Mo(110) clean surface, reaction NH2* → NH* + H* (ligand's decomposition on a metal; following NH3 → NH2* + H), 1.12 nm² supercell by rev-vdW-DF2//r2SCAN+rVV10 (remark: not checked against measurements) → reaction energy, E(products) − E(reactants) -0.87 eV, reaction energy for forming the product at the most favourable site found -0.93 eV
aqueous-phase ligand substitution [Zn(H₂O)₆]²⁺ + C₃H₂O₄²⁻ → [Zn(C₃H₂O₄)(H₂O)₄] + 2 H₂O, ligand, in any protonation state: malonate by DLPNO-CCSD(T)/CBS//B3LYP-D4 plus ωB97M-V/SMD solvation with no outer waters (remark: the same calculation in ωB97M-V/SMD missed its lab check; the method's mean absolute error on like measurements is 9.5 log units) → log₁₀ K_bind (25 °C) 14.5
bare amorphous InGaZnO4, In atom (bonded to 2 C and N, and to O of the surface) of intact adsorbed (3-dimethylaminopropyl)dimethylindium, coverage 0.86 per nm² by PBEsol ΔSCF on r2SCAN+rVV10 geometries (remark: not checked against measurements; one small patch, and a learned potential made the glass; partly dissociated, with a bond stretched by over 18%; at best metastable, as a reacted form is lower) → core-level In 3d5/2 binding-energy shift (relative to In bonded to 3 C and N in gaseous InMe2(dmp)) 1.50 eV
the reaction Ir(C2H5)Cl2* → IrCl2* + C2H5* on Ir(111) by r2SCAN+rVV10//rev-vdW-DF2 (remark: the same calculation in rev-vdW-DF2 missed its lab check; only an estimate, as no saddle converged) → energy barrier for the surface reaction from the adsorbed initial state 0.47 eV
amorphous In-Zn oxide (In:Zn = 1:1), O atom (bonded to 3 Zn; to 1 In and 3 Zn without the defect; 3.11 Å from the defect) at interstitial H (charge -1; as a hydroxyl; nearest metals Zn at 2.7 Å, In at 2.7 Å, In at 2.8 Å, Zn at 2.8 Å and In at 3.0 Å) by HSE06 on r2SCAN geometries (remark: such values missed their lab check; a learned potential made the glass; it may ionize in a larger cell; metals trap two of the electrons, and in HSE06 such forms are almost never as stable as charge +1; includes a lasting rearrangement of the glass) → NQCC C_Q for ¹⁷O 3.46 MHz
orthorhombic antipolar HfO₂ (space group No. 61, Pbca) containing magnesium on 3.12% of its cation sites and charge-balancing oxygen vacancies on 1.56% of its O sites, film constrained in plane to the (111) net of the polar phase, biaxially strained by -1%, own lowest-energy orientation, alloy modeled by one Hf₃₁MgO₆₃ SQS by r2SCAN+rVV10 (remark: not checked against measurements) → calculated band-gap energy (counting any defect levels) 4.3 eV
Nb₂CS MAX phase, structure optimized with r2SCAN by HSE06 + Boltzmann transport with a constant mean free path (remark: the same calculation in r2SCAN missed its lab check; so anisotropic that a polycrystal's value can lie far from the mean) → Hall carrier density at 295 K from the absolute value of the average Hall coefficient 6.69 ×10²² cm⁻³, 295 K Hall mobility per nm of MFP 0.771 cm² V⁻¹ s⁻¹
indium gallium oxide (amorphous, 1 In per 5 Ga), Ga atom (bonded to 4 O; 3.81 Å from the defect) at an O vacancy (charge 0; the missing O was bonded to 3 Ga; nearest metals Ga at 1.5 Å, Ga at 1.6 Å, Ga at 2.3 Å, In at 3.1 Å and Ga at 3.4 Å) by HSE06 on r2SCAN geometries (remark: such values missed their lab check; a learned potential made the glass) → ⁷¹Ga C_Q -23.0 MHz
Janus 2H WSSe monolayer (no substrate) with substitutional Cl_Se by DFT-HSE06 (remark: such sites, shapes and spins missed their lab check) → total magnetic moment (spin only) in charge state -1 0.0 μB, nearest-neighbor Cl–W distance in charge state -1 2.57 Å, net atomic charge of Cl from Bader analysis, charge state -1 -0.61 e
single Cu adatom at an A-type step on Cu(111) with 50% Co in the edge row, at every other site by RPBE (remark: the same calculation in r2SCAN+rVV10 missed its lab check on metal adatoms; the added element's arrangement is assumed) → E_ads(step foot) relative to the gas-phase atom (negative = exothermic) -2.869 eV
tetragonal titanium monoaluminide [P4/mmm, #123], aluminum atoms randomly occupying titanium lattice sites, 11.8 defects per 100 lattice sites, i.e. 24% of the Ti sublattice by DFT-PBEsol → typical nearest-neighbour Ti–Ti separation 2.79 Å, typical interatomic distance from titanium to the closest aluminum atom 2.73 Å, typical nearest-neighbour Al–Al separation 2.76 Å
β-Si₃N₄(0001) surface with 6.0 NH₂ and 6.0 NH groups per nm², C atom (bonded to 3 H and C; one of 2 alike) of intact adsorbed AlMe2(OiPr), 0.67 nm⁻² coverage by PBEsol ΔSCF on r2SCAN+rVV10 geometries (remark: its lab check passed, but had no case like this) → carbon 1s ionisation energy referred to the adsorbate-free surface's vacuum level after calibration against a single measured line 288.47 eV
Ga-N cleavage by aqueous HO₂⁻ (O-O bond preserved) in a Ga(OH)₂(H₂O)-NHGa(OH)₂(H₂O) cluster representing GaN, microsolvated by 3 extra waters, 1 mol/L etchant, metal binds the entering ligand first by ωB97M-V/SMD//B3LYP-D4 (remark: this method missed its lab check; includes the metal's uptake of water; the metal may hold too few waters; forms with a further bridge, which can be much lower, were left out) → reactant complex (RC) electronic energy relative to infinitely separated reactants -131.2 kJ mol⁻¹, electronic energy of the first saddle point (Ga–O bond making with H transfer) relative to the separated-reactant asymptote -80.5 kJ mol⁻¹, electronic energy of the intermediate (bond intact, new non-water ligand on the metal) relative to separated reactants -122.4 kJ mol⁻¹, electronic energy of the gallium–nitrogen bond cleavage transition state (TS2) referenced to the infinitely separated reactants -58.3 kJ mol⁻¹, electronic energy of the product complex relative to the isolated reactants -128.2 kJ mol⁻¹
gas-phase dissociative electron attachment e⁻ + SeH(SMe) → Se(SMe) + H⁻ by CCSD(T)//ωB97X-D3(BJ) (remark: not checked against measurements) → 0 K thermochemical threshold energy 2.06 eV
polar o-phase (Pca21) HfO₂ (101) film with 8 layers of metal ions and vacuum on both sides, polar axis along c, bare slab, optimized in-plane lattice constants, areas and face labels from the as-cut cell and its polarization by r2SCAN+rVV10 (remark: not checked against measurements; the film left that phase as it relaxed, and what it became depends on the search) → mean Bader charge of the cations in cation layer 1 from the face the polarization points toward 2.58 e, mean Bader charge of the cations in cation layer 2 from the face the polarization points toward 2.64 e, mean Bader charge of the cations in cation layer 3 from the face the polarization points toward 2.65 e, mean Bader charge of the cations in cation layer 4 from the face the polarization points toward 2.65 e, mean Bader charge of the cations in cation layer 5 from the face the polarization points toward 2.65 e, mean Bader charge of the cations in cation layer 6 from the face the polarization points toward 2.65 e
SiOCH model surface of methylated a-SiO₂ (2.8 Si-CH₃/nm², 1.4 OH/nm²), reaction OH* + imidazole → N2C3H3* + H2O, cell footprint 1.45 nm², gas pressure set to 10 Pa by transition-state theory on ωB97M-V//r2SCAN+rVV10 (remark: not checked against measurements; one patch of a glass that a learned potential made; the slab may have a lower form) → Arrhenius activation energy for product desorption into the gas phase at 250 °C 0.38 eV, log10 k_des (k_des in s⁻¹) for the gaseous product at 250 °C 11.4
hexagonal intermetallic Hf₅Ir₃ [P6₃/mcm, #193], structure optimized with r2SCAN by DFT-r2SCAN → Fermi velocity averaged over the Fermi surface 2.46 ×10⁵ m/s
gaseous TaHCl4, name: tetrachlorohydridotantalum by r2SCAN-D4//ωB97X-D3(BJ) (remark: not checked against measurements) → vertical IP 10.33 eV, adiabatic IE 9.35 eV, electron affinity at the fixed neutral geometry 1.63 eV, electron affinity (adiabatic) 1.97 eV, VDE of the anion 2.41 eV
the gas-phase ligand exchange IrF6 + SiH2I2 → IrF5I + SiH2FI by ωB97X-D3(BJ) → length of the reacting Ir–F bond in the first reactant 1.83 Å, BO_Mayer(Ir–F) of the reacting bond in reactant 1 0.96, Ir partial charge in the first reactant (Hirshfeld scheme) 0.87 e, r(Si-I) for the reacting bond of reactant 2 2.41 Å, Si–I Mayer bond order in the second reactant (reacting bond) 1.18, q_Hirshfeld(Si) in reactant 2 0.24 e
an isolated pair of neutral H and N atoms, lowest electronic state found, spin-unrestricted by scalar-relativistic r2SCAN → spin-squared expectation value ⟨S²⟩ at 0.25 Å 2.01, spin-squared expectation value ⟨S²⟩ at 0.3 Å 2.01, spin-squared expectation value ⟨S²⟩ at 0.35 Å 2.01, spin-squared expectation value ⟨S²⟩ at 0.4 Å 2.01, spin-squared expectation value ⟨S²⟩ at 0.45 Å 2.01, spin-squared expectation value ⟨S²⟩ at 0.5 Å 2.01
amorphous phase of In-Ga-Zn-O with 2:1:1 cation stoichiometry, Zn atom (bonded to 4 O; 3.53 Å from the defect) at an O vacancy (charge 0; the missing O was bonded to 2 In, 1 Ga and 1 Zn; nearest metals Zn at 1.4 Å, In at 2.3 Å, In at 2.4 Å, Ga at 2.4 Å and Zn at 3.5 Å) by HSE06 on r2SCAN geometries (remark: such values missed their lab check; a learned potential made the glass; it may ionize in a larger cell) → ⁶⁷Zn NMR quadrupolar coupling parameter C_Q 21.1 MHz
antipolar orthorhombic (Pbca) ZrO2 with Ge on 6.25% of the cation sites, clamped to the polar phase's (111) plane at -3% biaxial strain, in its own lowest orientation, one quasi-random Zr30Ge2O64 cell by DFT-r2SCAN (remark: not checked against measurements) → calculated band-gap energy (counting any defect levels) 4.0 eV
cubic trichromium silicide [Pm3̄n, #223], chromium atoms randomly occupying silicon lattice sites, mean over directions with stationary atoms, defect-to-lattice-site ratio 6.2:100, or 25% of the silicon positions by r2SCAN + Kubo-Greenwood on PBEsol geometries (remark: not checked against measurements) → residual (zero-temperature) resistivity 71.3 micro-ohm cm, residual resistivity per unit defect concentration 11 μΩ cm per % of sites
the reaction CH3CHC(O)CHCHCHCH* + O* → CH2CHC(O)CHCHCHCH* + OH* on Ni(111) by harmonic transition-state theory on optB88-vdW//rev-vdW-DF2 (remark: the same calculation in rev-vdW-DF2 missed its lab check on barriers; close to its periodic image, so may depend on the cell's size) → log10 of the forward reaction rate per site in s⁻¹ at unit coverages and 200 °C 1.8, log10 of the forward reaction rate per site in s⁻¹ at unit coverages and 300 °C 3.7, log10 of the forward reaction rate per site in s⁻¹ at unit coverages and 400 °C 5.1, log10 kb (s⁻¹ per site, unit coverages) at 300 °C 3.6
the gas-phase ion-pair formation e⁻ + tBuNH2 → NHtBu⁺ (rearranged) + H⁻ + e⁻, parent molecule: tert-butylamine by ωB97M-V//ωB97X-D3(BJ) (remark: not checked against measurements) → 0 K thermochemical threshold energy 8.40 eV
the aqueous conversion of [TaO(C2H4NO2)(OH)2(H2O)] (distorted octahedral, singlet, ligand bound by 1 amine N and 1 carboxyl O) to [Ta(C2H5NO2)(OH)5] (octahedral, singlet, ligand bound by 1 carboxyl O, protonated at amine N), balanced by liquid water; ligand, in any protonation state: glycinate by LC-ωPBE-D3(BJ)/SMD//B3LYP-D4 with no outer waters (remark: not checked against measurements) → standard free energy change ΔG° at 25 °C 12.2 kJ mol⁻¹
cubic cobalt monosilicide [P2₁3, #198], freestanding 1.1 nm thick membrane with (100) surface orientation, made, 20-atomic-layer slab, both surfaces Co/Si-terminated and cut 0.87 Å above the next Co/Si layer, ordered H adlayer on the top surface at 5.2 atoms/nm² by PBEsol on rescaled r2SCAN geometries (remark: this method missed its lab check on elements' work functions) → electron work function W, mean of the top and bottom sides 4.69 eV
bare (100) face of TiN, tetrakis(dimethylamido)zirconium adsorbed on a full inhibitor layer of acetylacetone (enol) (bound by Hacac → C5H7O2* + ½ H2; 3.4 per nm²), cell footprint 1.78 nm², gas pressure set to 10 Pa by transition-state theory on optB88-vdW//r2SCAN+rVV10 (remark: not checked against measurements; its electronic state is in doubt; with estimated vibrations) → log10 of the equilibrium fractional coverage of the molecular (non-dissociated) precursor state at 250 °C, ignoring its reactions -7.2
hydrogen-passivated silicon (110) surface outside the reaction site, reaction Si4H10(g) → Si2H5* + Si2H5* (dissociative adsorption) at two bonded surface atoms (bare Si and bare Si), 1.25 nm² supercell by RPBE//r2SCAN+rVV10 (remark: not checked against measurements) → adsorption energy prior to reaction, negative for binding 0.38 eV, reaction energy relative to the separated reactants -1.20 eV
Ruddlesden-Popper Sr3Ti2O7 with 2 Al for Ti and 1 O vacancy in 2 formula units, lowest arrangement found, stress-free, space group Cmmm by DFT-PBEsol (remark: not checked against measurements) → lowest Γ-point optical phonon frequency (23-atom cell, no LO-TO splitting) 93 cm-1, highest Γ-point optical phonon frequency (23-atom cell, without LO-TO splitting) 785 cm-1
cubic diindium trioxide, Ni atom occupying an In lattice site (NiIn), most favourable atomic arrangement for each defect charge by DD-r2SCAN (remark: not checked against measurements) → defect relaxation volume in charge state +1 at EF = E_VBM -12.5 Å^3, relaxation volume of the defect with charge +1, electron chemical potential at the CBM -6.8 Å^3, dE_f/dε_∥ ((001) biaxial strain, tension positive, charge state +1, EF = E_VBM) 144 meV/%, strain derivative of the defect formation energy for uniaxial stress along [110] (tensile strain positive), charge state +1, EF at the VBM, minimum over defect orientations 32 meV/%, max ∂E_form/∂ε for [110] uniaxial stress, tension positive, maximum taken over orientations, charge state q = +1, εF = VBM 68 meV/%
charge-compensated Be-doped tetragonal Hf₀.₅Zr₀.₅O₂ (P42/nmc) with Be on 3.12% of cation sites and vacancies on 1.56% of O sites, film constrained in plane to the (111) net of the polar phase, biaxially strained by 0%, own lowest-energy orientation, alloy modeled by one Zr₁₆Hf₁₅BeO₆₃ SQS by DFT-PBEsol (remark: the same calculation in r2SCAN+rVV10 missed its lab check; the tetragonal cell is distorted, and is tetragonal only on average) → εr^S (static, mean) 56.9, static ε^S33 in the film frame, fourfold axis at ~55° to the film normal 42.6, smallest eigenvalue of the static εr tensor at zero strain change 21.5, middle eigenvalue of the static dielectric tensor at fixed strain 49.6, highest principal component of the static clamped-strain permittivity 99.8